Simulation summary

Calculations on Sn2NS (space group P4/mmm) with PET-MAD-S 1.6 (machine-learned potential) yield an enthalpy of formation of 0.42 eV/atom.